MgAl2SnO6 (R32) | PBEsol | directionally averaged hole effective mass (harmonic mean) 0.647 mₑ
monoclinic ordered Si1.5Ge1.5N4 (Cc), under +3.6% shear between [001] and [010] | PBEsol (remark: doubtful) | directionally averaged hole effective mass (harmonic mean) 1.487 mₑ
trigonal LiYOSe (P3m1) | LDA | directionally averaged hole effective mass (harmonic mean) 0.580 mₑ
4H diamond (C) (P63/mmc) | PBE | directionally averaged hole effective mass (harmonic mean) 0.481 mₑ [measured: C (diamond, Fd-3m): hole mass 0.75 m_e (298 K)]
Y2ScInN4 (P2/m), -0.8% biaxial strain in the (001) plane | PBEsol | directionally averaged hole effective mass (harmonic mean) 0.416 mₑ | strain energy per atom 2.236 meV/atom | mean in-plane normal stress in the tension-positive convention -3.270 GPa
hexagonal SiC (P63/mmc) | LDA | directionally averaged hole effective mass (harmonic mean) 0.634 mₑ [measured: SiC (4H, P63mc): hole mass 1 m_e (density-of-states)]
GaAl2Sb3 (I-4m2) | r2SCAN | directionally averaged hole effective mass (harmonic mean) 0.153 mₑ | arithmetic mean of the Voigt and Reuss shear moduli 33.16 GPa | Young's modulus E in the Hill approximation 82.89 GPa | c11 105.6 GPa | c12 21.72 GPa
trigonal SnSi5C6 (P3m1) | PBEsol | directionally averaged hole effective mass (harmonic mean) 0.598 mₑ | arithmetic mean of the Voigt and Reuss shear moduli 156.9 GPa | Young's modulus E in the Hill approximation 373.8 GPa | c11 428.2 GPa | c12 106.1 GPa
hexagonal LiK5Se3 (P-62m) | PBE+D3 (remark: doubtful) | directionally averaged hole effective mass (harmonic mean) 2.042 mₑ
monoclinic NbTaY2O8 (C2), under biaxial strain of +2% in the (001) plane, other dimensions fixed | PBE | directionally averaged hole effective mass (harmonic mean) 1.857 mₑ
monoclinic SnGeSi2O8 (P2/m), -0.75% equibiaxial strain in (001) | PBEsol | directionally averaged hole effective mass (harmonic mean) 1.347 mₑ | strain energy per atom 1.381 meV/atom | mean in-plane normal stress in the tension-positive convention -2.933 GPa
monoclinic NbTaO5 (P2/m) | MS2 | directionally averaged hole effective mass (harmonic mean) 1.800 mₑ